DFT results

RPBE//rev-vdW-DF2 predicts that the reaction CH2ICHO* → CH2ICH* + O* on Ru(0001) (remark: not checked against measurements) has a reaction energy at infinite separation of the adsorbed species of -0.95 eV.
rev-vdW-DF2//r²SCAN+rVV10 gives the reaction C2F3O2* + H* → CF3COOH at a full inhibitor layer of CF3COOH (bound by CF3COOH + OH* → C2O2F3* + H2O; 3.4 per nm²) on a-SiO2 (4.1 OH/nm²) (1.45 nm² periodic slab model) (remark: r2SCAN+rVV10 missed its lab check on layers' densities and losses; one patch of a glass that a learned potential made; the adsorbed product is no minimum; the slab has a lower form) a reaction energy to the adsorbed products of 0.54 eV and a reaction energy for desorption of the gaseous product of 0.60 eV.
RPBE//rev-vdW-DF2 predicts that CH3CO(ads) → CH3C(ads) + O(ads) on Rh(111) with a preadsorbed CH3C density of 6.0 nm⁻² (periodic surface cell of 1.01 square nanometres) (remark: not checked against measurements) has a reaction energy at infinite separation of the adsorbed species of 0.16 eV.
r²SCAN+rVV10//rev-vdW-DF2 predicts that the transfer of one bromine atom from adsorbed MoO2(NH3)Br2 to the Mo/N-terminated β-Mo2N(001) surface to leave adsorbed MoO2(NH3)Br (remark: this method puts whole depositions too far uphill) has a reaction energy at infinite separation of the adsorbed species of 0.10 eV.
optB88-vdW//rev-vdW-DF2 gives the reaction Al(C2H5)2(Cp)* → Al(C2H5)2* + (Cp)* on Al/Ir-terminated IrAl(110) (remark: this method puts whole depositions too far uphill) a reaction energy at infinite separation of the adsorbed species of 0.16 eV.
r²SCAN+rVV10 predicts that the reaction H* + H* → H2(g) (recombinative desorption) at neighbouring atoms of two dimers in one row (Si-H and Si-H) on Si(001)-(2×1)-H surface in which the nearest equivalent top-layer site not bonded to the reaction site holds one Sn atom (2.36 nm² simulation cell) (remark: not checked against measurements) has a net reaction energy to the desorbed, separated products of 2.31 eV, an energy of reaction to the adsorbed products (desorption not included) of 2.27 eV and an energy cost of desorbing the gaseous product from the surface of 0.04 eV.
r²SCAN+rVV10 predicts that the reaction H* + H* → H2(g) (recombinative desorption) at neighbouring atoms of two dimers in one row (Si-H and Si-H) on otherwise clean Si(001)-2×1 in which the first atom's dimer partner is one P atom (2.36 nm² simulation cell) (remark: not checked against measurements; a bare dimer is flat rather than buckled in some state) has a net reaction energy to the desorbed, separated products of 2.12 eV, an energy of reaction to the adsorbed products (desorption not included) of 2.14 eV and an energy cost of desorbing the gaseous product from the surface of -0.02 eV.
r²SCAN+rVV10//rev-vdW-DF2 predicts that the reaction Ti(N(CH3)2)4* → Ti(CH3NCH2)(N(CH3)2)3* + H* on Si-terminated C49-TiSi2(021) (axes a < c < b) (remark: this method puts whole depositions too far uphill) has a reaction energy at infinite separation of the adsorbed species of -0.81 eV.
RPBE//rev-vdW-DF2 gives the reaction CH2NH* → CHNH* + H* on Ru/Si-terminated CsCl-type RuSi(110) (remark: not checked against measurements) a reaction energy at infinite separation of the adsorbed species of 0.12 eV.
r²SCAN+rVV10//rev-vdW-DF2 gives the reaction CH3CHCH2* + O* → CH2CHCH2* + OH* on Cu(111) (remark: not checked against measurements) a reaction energy at infinite separation of the adsorbed species of -0.33 eV.
rev-vdW-DF2 predicts that the elementary step CCHCHC* + * → CHCHC* + C* on Mo(321) (remark: not checked against measurements) has a reaction energy at infinite separation of the adsorbed species of 0.00 eV.
optB88-vdW//rev-vdW-DF2 gives IrF6* + B* -> IrF5* + BF* on Ir (211) (remark: this method puts whole depositions too far uphill) a reaction energy at infinite separation of the adsorbed species of -2.51 eV.
rev-vdW-DF2 gives adsorbed acetylacetonate decomposing to CH3C(O)CC(CH3)O* + H* on an Al/Ni-terminated NiAl(110) slab (acac: acetylacetonate) (remark: not checked against measurements) a reaction energy at infinite separation of the adsorbed species of -0.05 eV.
rev-vdW-DF2 predicts that CH3CH(CH3)NCHCNC(CH2)CH3* → CH3CH(CH3)NCHCNC(CH2)CH2* + H* on Ni(111) (remark: not checked against measurements) has a reaction energy at infinite separation of the adsorbed species of -0.13 eV.
optB88-vdW//rev-vdW-DF2 gives F–H bond scission of HF* to F* + H* over the Si termination of Mo5Si3(110) (remark: not checked against measurements) a reaction energy at infinite separation of the adsorbed species of -1.52 eV.
HSE06-D3(BJ)//r²SCAN+rVV10 predicts that the etch step (*Ge)SiF3 + HF(g) → *GeH + SiF4(g) (HF breaking the last Si-Ge back bond; once the site has reacted with 2 F2) on Si0.5Ge0.5(100)-(2×1) with one F per dimer atom (initial bond lengths at one Si site: Si–F 1.56, 1.59, 1.59 Å, Si–Ge 2.36 Å, cell area 1.22 nm²) (remark: not checked against measurements; one random arrangement of the alloy; other bonds change too) has a reaction energy at infinite separation of both reactants and products of -1.08 eV, a reaction energy with products still adsorbed, relative to the separated reactants of -1.50 eV and a desorption energy of the gaseous reaction product of 0.42 eV.
RPBE//r²SCAN+rVV10 predicts that the etch step H(g) → H (on its neighbour Si), with the surface's Si-Si parted (the first reaction of H• near the Ge-Si back bond of (*Si)2(*SiH)GeH; Ge in place of the reacting Si atom) on silicon (100)-(2×1) with a single hydrogen on each dimer atom (in-plane supercell area: 1.18 nm2) (remark: not checked against measurements) has an energy of the product relative to the separated reactants of -0.88 eV.
rev-vdW-DF2 gives dissociation of adsorbed H2 into 2 adsorbed H atoms on N/Ti-terminated TiN(100) (remark: not checked against measurements) a reaction energy at infinite separation of the adsorbed species of 0.61 eV.
rev-vdW-DF2 predicts that the reaction SiN* → N* + Si* on Si-terminated NiSi2(111) (remark: not checked against measurements) has a reaction energy at infinite separation of the adsorbed species of 0.72 eV.
r²SCAN+rVV10//rev-vdW-DF2 gives CH3I(ads) → CH3(ads) + I(ads) on Si-terminated tetragonal MoSi2(112) (remark: not checked against measurements) a reaction energy at infinite separation of the adsorbed species of -2.30 eV.
r²SCAN+rVV10//rev-vdW-DF2 gives the reaction Ta(N(CH3)2)2* → Ta(N(CH3)2)* + N(CH3)2* on N-terminated ε-TaN(10-11) (remark: this method puts whole depositions too far uphill) a reaction energy at infinite separation of the adsorbed species of 0.20 eV.
RPBE//rev-vdW-DF2 predicts that the reaction Al(C2H5)3* + RuCl4* → Al(C2H5)3Cl* + RuCl3* on the Al-terminated RuAl(100) surface (remark: this method puts whole depositions too far uphill; a pose with a barely broken bond is lower; a bond is so stretched that an adsorbate may be little more than its pieces) has a reaction energy at infinite separation of the adsorbed species of -0.41 eV.
HSE06-D3(BJ)//r²SCAN+rVV10 gives the etch step (*N)SiF3 + NH3(g) → *NH + SiF3(NH2)(g) (NH3 breaking the last Si-N back bond; once the site has reacted with 2 HF) on β-Si3N4(0001) surface with 6.0 NH2 and 6.0 NH groups per nm² (in-plane supercell area: 1.50 nm2) (remark: not checked against measurements; the by-product is still bonded) a reaction energy with products still adsorbed, relative to the separated reactants of -0.28 eV and a desorption energy of the gaseous reaction product of 0.48 eV.
rev-vdW-DF2 predicts that the reaction AlH(acac)* → AlH* + acac* on Co(0001) (acac: acetylacetonate) (remark: this method puts whole depositions too far uphill) has a reaction energy at infinite separation of the adsorbed species of 1.30 eV.